Calculated properties

Y4ScIn2 (R-3m) by r²SCAN → shortest Y–In bond length 3.07 angstrom, shortest Y–Sc bond length 3.28 angstrom
MnBO3 (C2/c) by r2SCAN+U shifted to the HSE06 gap → 589 nm refractive index along an indicatrix axis inclined at 22° to a 2.06, b-axis refractive index at 589 nm 2.45, n(589 nm) at 54° from c 2.55
Gd2FeCoSi2 (P-4m2) by r²SCAN → E$_{form}$ -0.6 eV/atom
Co3SmB2 (P6/mmm, #191) by r²SCAN → compression modulus 201 GPa
Al$_{20}$Ti$_2$Ca (Fd$\bar{3}$m, #227) by r²SCAN → mean Ca Bader volume 13.2 Å^3, mean Ti Bader volume 11.4 Å^3, mean Al Bader volume 17.7 Å^3
AcLaNa$_2$S$_4$ (P2/m, #10) by r2SCAN+rVV10 → shortest La–S bond length 2.90 angstrom, shortest Na–S bond length 2.96 angstrom, shortest Ac–S bond length 2.97 angstrom
NbGa$_4$O$_8$ (C2/m, #12) by HSE06 → max abs(m) in Nb atomic spheres 0.34 μ_B
Sn$_2$ZnNa$_2$S$_6$ (Fdd2, #43) by r2SCAN+rVV10 → stiffness coefficient c$_{44}$ 7.7 GPa, stiffness coefficient c$_{55}$ 14.8 GPa, stiffness coefficient c$_{66}$ 14.3 GPa